Simulation summary

Crystal, System, Method, Remark, Contribution of layer 6 from the bottom to the valence band maximum [%], K-valley conduction band edge E_c relative to the vacuum level on the upper side [eV], Proportion of the conduction-band-edge state localised in layer 1 from the bottom [%], Proportion of the conduction-band-edge state localised in layer 2 from the bottom [%], Proportion of the conduction-band-edge state localised in layer 3 from the bottom [%], Proportion of the conduction-band-edge state localised in layer 4 from the bottom [%]
6-layer MoS2 with the layer registry AbA/BcB/AbA/CaC/AbA/BcB, "stacking listed bottom to top, anions in uppercase", HSE06 on r2SCAN+rVV10 geometries, not checked against measurements, 2, -4.320, 0.00, 0.00, 0.00, 100